compound & symmetry & system & functional & remark & result & measured \\
\hline
HfRuCo2B & P2/m & Al substituting for B, 1 in 6 & PBEsol & doubtful: the average over energy may be far from the value at the Fermi level itself, and can even change the other way & electronic density of states near the Fermi level (within about 0.4 eV) 0.538 states/eV per atom; spin polarization around the Fermi energy -27.06 % & - \\
GeSiCSn & Pmm2 & - & HSE06 & - & electronic density of states near the Fermi level (within about 0.4 eV) 0.079 states/eV per atom & - \\
Nb$_2$AlC MAX phase & No. 194 & Bi-on-Al substitution, 1 in 8 & HSE06 & - & electronic density of states near the Fermi level (within about 0.4 eV) 0.308 states/eV per atom & - \\
nickel monoboride & Cmcm & bromine-for-boron substitution (Br(B)), on 1 of 12 sublattice sites & r2SCAN-L & doubtful: it includes the strain energy of another functional's geometry & substitutional energy 6.39 eV & - \\
Y₄S₃O₄ & Amm2 & - & PBEsol & - & CBM effective mass 0.33 m_e & - \\
Hf3Zr3ZnBi2 & P31m & Si substituting for Bi, 1 in 12 & PET-MAD-S 1.6 (machine-learned potential) & - & substitutional energy -0.76 eV & - \\
chromium gallium carbide MAX phase & - & scandium-for-chromium substitution (Sc(Cr)), on 1 of 16 sublattice sites & TM & doubtful & electronic density of states near the Fermi level (within about 0.4 eV) 0.665 states/eV per atom; spin polarization around the Fermi energy 18.88 %; total magnetic moment per cell 8.542 μ_B; max. atomic spin moment ms 1.855 μ_B & - \\
NaBi₂NbO₆ & P2₁/c & - & PBEsol & - & min. optical phonon freq. at Γ (imag. as negative) 29.16 cm-1 & - \\
Zr₃In₂Al & P4/mmm & thallium-for-aluminum substitution (Tl(Al)), on 1 of 4 sublattice sites & PBEsol & - & substitutional energy 0.75 eV & - \\
ScZrSnC (11-20) surface & P-6m2 & 8.3 Å thin film & HSE03 & - & electronic density of states near the Fermi level (within about 0.2 eV) 0.493 states/eV per atom & - \\
Ga₄AlP₃As₂ & F222 & - & GFN1-xTB (tight binding) & - & cell volume per atom 22.7 Å^3/atom & - \\
Ti₂Pd₃ (110) surface & Cmcm & 8.9 Å thin film & r2SCAN & - & workfunction 3.94 eV & - \\
RbCaCO₃F (11-20) surface & P-6m2 & 5.1 Å thin film & r2SCAN & - & ionization potential 5.78 eV & - \\
Nb₄IrPd₃Si₄ & Pm & - & optB88-vdW & - & electronic density of states near the Fermi level (within about 0.4 eV) 0.534 states/eV per atom & - \\
Nb₅Si₄ & P6₃/mcm & germanium-for-silicon substitution (Ge(Si)) (8-fold site), on 1 of 16 sublattice sites & HSE06 & - & electronic density of states near the Fermi level (within about 0.4 eV) 0.420 states/eV per atom & - \\
ZrSnS₃Se & Imm2 & neutral selenium-site vacancy (V(Se)), 24-atom cell, chemical potentials of the pure elements & AM05 & doubtful: it includes the strain energy of another functional's geometry & formation energy 1.35 eV & - \\
Sc₈CdGa₂₃ & P4/mmm & - & HSE06 & - & electronic density of states near the Fermi level (within about 0.4 eV) 0.282 states/eV per atom & - \\
Ni2Si & P4/nmm & (100) surface, 15.3 Å film & HSE06 & - & workfunction 4.76 eV & Ni2Si (Pnma): work function = 4.94 eV \\
Y₃Au₂Ga (110) surface & P4/mmm & 10.0 Å thin film & r2SCAN+SOC & doubtful: it includes the strain energy of another functional's geometry & γ_surf 1.08 J/m^2 & - \\
In₂GaAlP₄ & Amm2 & neutral native gallium interstitial (Gaᵢ), 32-atom cell, chemical potentials of the pure elements & LDA & doubtful: it includes the strain energy of another functional's geometry & formation energy 2.75 eV & - \\
Tl₂AlGaSe₄ & I-42m & - & r2SCAN+rVV10 & - & compression modulus 35 GPa & - \\
CaCrP₂O₇ & P-1 & neutral calcium-site vacancy (V(Ca)), simulation box of 44 atoms & LDA & not the ground state & total magnetic moment per cell 14 μ_B; max. atomic spin moment ms 3.877 μ_B & - \\
Pd₄Au₄Bi & C2/m & - & r2SCAN & - & cell volume per atom 17.2 Å^3/atom & - \\
BaCa₃Al₈ & Cm & tin-for-aluminum substitution (Sn(Al)) (site 2 of 4), on 1 of 24 sublattice sites & PBEsol & - & electronic density of states near the Fermi level (within about 0.4 eV) 0.507 states/eV per atom & - \\